Calculated properties

formula, symmetry, theory, result
MnAsO4, C2/c, r²SCAN, spin polarisation of the current along its most favourable direction 0.0 %; maximum altermagnetic spin splitting 0.00 eV; avg. altermagnetic splitting ΔE_avg 0.000 eV; energy by which the lowest altermagnetic ordering is favored over its best non-AM competitor -8.2 meV per magnetic atom
HfSi₆Zr₂, "Cmcm, No. 63", r²SCAN, calculated Eg 0.00 eV